Computed values

## TlGdMo₂O₈ in P-3m1
DFT (r2SCAN) results
Gd-projected spin moment magnitude from a calculation with spin-orbit coupling: 6.83 μ_B
total spin magnetic moment with spin-orbit coupling: 6.97 μB per formula unit

## Co₃Ir₅ in Cmmm
DFT (r2SCAN) results
Co-projected spin moment magnitude from a calculation with spin-orbit coupling: 1.98 μ_B

## half-Heusler NbCoSb in F-43m
DFT (r2SCAN) results
Nb-projected spin moment magnitude from a calculation with spin-orbit coupling: 0.29 μ_B
Co-projected spin moment magnitude from a calculation with spin-orbit coupling: 0.61 μ_B
total spin magnetic moment with spin-orbit coupling: 0.98 μB per formula unit

## CsInNpCl₆ in P312
r2SCAN+U results
Np-projected spin moment magnitude from a calculation with spin-orbit coupling: 2.74 μ_B
total spin magnetic moment with spin-orbit coupling: 2.87 μB per formula unit